Simulation summary

PBEsol+SOC gives tetragonal Cr2As(100) surface (space group #129) (5.2 Å film) (remark: doubtful) a net magnetic moment of 1.34 μB per atom.

MGGAC gives the (110) surface of TiMnIrSn (space group F-43m) (8.7 Å film) (remark: doubtful) a net magnetic moment of 1.00 μB per atom.

GGA-PBEsol gives Mn3Co5 (space group Pmm2) (remark: doubtful) a net magnetic moment of 0.51 μB per atom.

DFT-LDA predicts that a sheet of CdMn2Br6 (space group P-31m) (1 layer) has a net magnetic moment of 1.11 μB per atom.

GGA-PBEsol predicts that tetragonal NpRh2Ge2(100) surface (space group #139) (4.0 Å film) has a net magnetic moment of 0.74 μB per atom.

HSE predicts that rhombohedral CsSmS2 (space group #166) has a net magnetic moment of 1.25 μB per atom.

GGA-PBEsol gives RbGdO2 (space group R-3m) a net magnetic moment of 1.75 μB per atom.

GGA-PBEsol predicts that the (010) surface of Ti5FeN6 (space group C2/m) (4.5 Å film) (remark: not the ground state) has a net magnetic moment of 0.27 μB per atom.

HSE predicts that tetragonal Fe4IrAl5 (space group #123) (remark: doubtful: the run may have ended in a false, metastable or unconverged electronic or spin state) has a net magnetic moment of 0.55 μB per atom.

HSE predicts that orthorhombic CrAsTe(100) surface (space group #29) (12.6 Å film) has a net magnetic moment of 1.00 μB per atom.

HSE gives monoclinic IrRh2Co4(100) surface (space group #12) (4.2 Å film) a net magnetic moment of 1.61 μB per atom.

r²SCAN predicts that the (110) surface of IrNiCu2 (space group P4mm) (3.7 Å film) has a net magnetic moment of 0.49 μB per atom.

HSE12s gives the (100) surface of Co3PtPd2 (space group C2/m) (10.9 Å film) a net magnetic moment of 1.34 μB per atom.

r²SCAN gives tetragonal CrTiCN(110) surface (space group #99) (10.4 Å film) a net magnetic moment of 0.59 μB per atom.

GGA-PBEsol gives monoclinic TiVO4(010) surface (space group #11) (7.3 Å film) a net magnetic moment of 0.17 μB per atom.

r2SCAN+rVV10 predicts that the (0001) surface of Fe6ZrGe4 (space group R-3m) (6.6 Å film) (remark: not the ground state) has a net magnetic moment of 1.55 μB per atom.